DFT results

When Ga on Mg's site next to Ga on Mg's site in MgO (Fm-3m) (charge +1, spin 1/2, about C2v symmetry, nucleus: O with 5 Mg at 2.08 to 2.12 Å and 1 Ga at 2.16 Å, 2.16 Å from the atom with the most spin, mean of 2 alike) is calculated with r²SCAN on HSE06 geometries (remark: this charge is never the stable one; in a test radical the isotropic part was over 25% off the all-electron value), the Fermi contact hyperfine coupling a_iso of ¹⁷O is -122 MHz and the anisotropic part b of the ¹⁷O hyperfine interaction (A∥ = a_iso + 2b) is -10.3 MHz. When gallium-site calcium paired with a gallium monovacancy (CaGa–VGa) in monoclinic Ga2O3 (Ga sites: CN = 4 to O, d_avg = 1.84 Å, and CN = 4 to O, d_avg = 1.84 Å, M = 4 μB (q = +2), 3 μB (q = +1), metastable at q = +1) is calculated with HISS (remark: it has rearranged away from the named sites; one charge is never the lowest (negative U); the same atoms are lower as another defect; the spin is unsure; the host also self-traps holes; such values missed their lab check), the vertical absorption energy for exciting a valence band electron to the defect at charge +2 is 2.92 eV. We ran rev-vdW-DF2 on HMe-amd adsorbed on Ni/Si-terminated NiSi(010) (axes b < a < c) (HMe-amd: N,N'-dimethylacetamidine) (remark: this method missed its lab check) and found that its adsorption energy E_ads (negative = bound) is -2.33 eV and its ΔE_f (vs. CH4(g), NH3(g), H2(g)) is 2.22 eV. When boron-site platinum (PtB) in c-BAs is calculated with DD-RSH-CAM, the upper limit of the stable charge-state range is 1 e and the q_min (lowest stable charge state) is -1 e. When yttrium-site silicon paired with yttrium-site zirconium (SiY–ZrY) in bixbyite Y2O3 (charge +1, spin 1/2, on the Y site with 6 O at a mean 2.28 Å and the Y site with 6 O at a mean 2.28 Å, about C1 symmetry, nucleus: O with 1 Zr at 2.14 Å and 3 Y at 2.29 to 2.36 Å, 2.14 Å from the atom with the most spin) is calculated with r²SCAN on HSE06 geometries (remark: this charge is never the stable one; in a test radical the isotropic part was over 25% off the all-electron value), the Fermi contact hyperfine coupling a_iso of ¹⁷O is -11.7 MHz and the anisotropic part b of the ¹⁷O hyperfine interaction (A∥ = a_iso + 2b) is -2.76 MHz. We ran LAK on r²SCAN geometries on an O atom (bonded to 3 In at 2.05 to 2.11 Å) in amorphous In-Zn oxide (In:Zn = 2:1) (defect-free, quenched sample 4) (remark: such values missed their lab check; a learned potential made the glass) and found that its oxygen-17 quadrupolar coupling C_Q is 3.25 MHz. When Si3H8* → SiH3SiH2* + SiH3* on silicon-terminated tetragonal WSi2(112) with 6.4 preadsorbed Br/nm² (1.24 nm² of surface per periodic cell) is calculated with harmonic transition-state theory on RPBE//rev-vdW-DF2 (remark: the surface itself rearranges; the layer has a lower arrangement that the search missed; the layer rearranges into a higher form than its reference, and a lower one may exist; DFT didn't follow the whole path; the reactant is unbound in this method, so this means little), the log10 of the forward rate coefficient in s⁻¹ at 200 °C is -21.0, the log10 of the forward rate coefficient in s⁻¹ at 300 °C is -15.5 and the log10 of the forward rate coefficient in s⁻¹ at 400 °C is -11.6. When Sc replacing W at a ⟨100⟩ dislocation of edge character in W (Im-3m) (Burgers vector b = ⟨100⟩, ξ = ⟨011⟩, glide on (011), linear defect density of 1 per 8.9 Å) is calculated with DFT (PBEsol), the distance between Sc and its closest neighboring atom in the bulk is 2.77 Å and the Löwdin atomic charge on Sc (bulk) is 0.16 e. When the reaction Al-O-H* + LaCp3 → Al-O-La(C5H5)2* + CpH (next cycle's ligand exchange; following O-H* + AlMe3 → O-AlMe2* + CH4 and then O-AlMe2* + H2O → O-AlMe(OH)* + CH4 and then O-AlMe(OH)* + H2O → O-Al(OH)2* + CH4; the grafted Al is bonded to one O and one OH of the surface) on α-cristobalite SiO2(101) with a single-silanol density of 4.9 nm⁻² (calculated in a cell of 1.63 square nanometers) is calculated with RPBE//r²SCAN+rVV10 (remark: r2SCAN+rVV10 missed its lab check on barriers; the reference surface relaxed to a lower form; the starting fragment isn't quite the equation's), the ΔE‡ relative to the adsorbed reactants is 0.43 eV, the E_TS relative to the separated reactants is 0.45 eV, the back-reaction barrier from the surface-bound products is 0.70 eV and the overall barrier for reaction and desorption, taken as the largest uphill energy difference from any earlier to any later state is 0.45 eV. When an interstitial tantalum atom (Ta_i) in zinc-blende GaAs (F-43m) (net spin moment: 3 μB for charge +2, 2 μB for charge +1) is calculated with HISS (remark: from an extrapolated curve; such barriers missed their lab check, and real ones can be far lower), the height of the crossing point above the initial-state minimum in the configuration coordinate diagram, electron capture at q = +2 is 0.23 eV. When Al(N(CH3)2)3 adsorbed on Al/Ni-terminated NiAl(110) precovered with 1.2 iPr-dad per nm² (1.64 nm² cell, iPr-dad: 1,4-diisopropyl-1,4-diazabutadiene) is calculated with rev-vdW-DF2, the shortest adsorbate-to-substrate Al–Ni bond distance is 2.46 Å, the shortest bond between an Al atom of the adsorbate and an Al atom of the surface is 2.84 Å, the shortest adsorbate-to-substrate N–Al bond distance is 2.03 Å, the r_max(Al–N), adsorbate-internal bonds is 1.98 Å and the r_max(C–N), adsorbate-internal bonds is 1.48 Å. When a single chromium adatom on a bare TaC(100) surface is calculated with RPBE (remark: the same calculation in r2SCAN+rVV10 missed its lab check on barriers), the minimum activation energy for surface diffusion by hopping is 0.340 eV. We ran r²SCAN+rVV10 on Nb2 cluster on Ir(111) (most stable isomer lying flat on the surface) and found that its shortest Nb-Nb distance in the cluster is 3.15 Å, its min. distance to a surface iridium atom is 2.37 Å, its net Bader charge of the cluster is 2.09 e, its cluster-projected net spin moment, Hirshfeld scheme is 0.4 μB and its adhesion energy relative to the free cluster frozen in its supported geometry (positive = bound) is 12.38 eV. When the reaction Hf(cyclo[CCHCHCHCH])Cl3* → HfCl3* + cyclo[CCHCHCHCH]* on Hf/N-terminated HfN(100) is calculated with RPBE//rev-vdW-DF2, the forward activation barrier from the adsorbed reactant is 2.17 eV. We ran r2SCAN meta-GGA on Si migration by the vacancy mechanism in MoP (P-6m2) (on P's site, paired with a vacancy of P) (remark: this method missed its lab check) and found that its diffusion activation energy at constant vacancy concentration is 1.98 eV. When a vacant Ge site near the interface between a SiO2 layer and the underlying Si0.5Ge0.5(001) held at the in-plane lattice constant of Si (z = 4.9 Å into Si0.5Ge0.5, with z = 0 at interface 2, site surrounded by 2 Ge and 2 Si nearest neighbours) is calculated with HSE06 hybrid DFT (remark: one site in one model), the total spin moment in charge state -3 is 1 μB, the d_min(Si-Ge) across the vacancy, q = -3 is 3.01 Å and the largest atomic Hirshfeld spin population, on Si, charge state -3 is 0.20 μB.